DFT results

When an O atom (bonded to 1 In, 1 Ga and 1 Zn; 2.88 Å from the defect) at interstitial H (charge +1; as a hydroxyl; nearest metals Zn at 2.7 Å, Zn at 2.7 Å, Zn at 2.7 Å, Zn at 3.5 Å and In at 3.8 Å) in low-density a-InGaZnO4 (ρ = 5.24 g/cm³) is calculated with HSE06 on r2SCAN geometries (remark: such values missed their lab check; a learned potential made the glass), the nuclear quadrupole coupling constant C_Q of ¹⁷O is 2.67 MHz.